[v2-sregTM] ZrSi₂CGe₂ (space group Imm2), under biaxial strain of -1.5% in the (100) plane: DOS within ~0.2 eV of EF = 0.314 states/eV per atom